crystal, symmetry, system, functional, volume [Å3/atom]
Y2H2SeS3, Pm, +1.5% uniaxial strain along [010], rVV10, 22